First-principles data

[PBEsol+D3] La3Au3Bi2SbH3 (R3): calculated band gap Eg = 0.46 eV
[PBEsol] rhombohedral Cs2SnTeO6 (R3): effective mass of electrons = 0.47 m_0
[HSE06+BSE] KNa2PO3S (Cm), -1.5% biaxial strain in the (001) plane, other dimensions held: EB of the lowest-lying direct exciton = 1.172 eV, first bright exciton energy EX = 5.010 eV, n at 589 nm including e–h interaction = 1.811
[PBEsol] tetragonal TaWO4 (P-421m) (remark: without LO-TO splitting): ω_max(Γ) = 742 cm^-1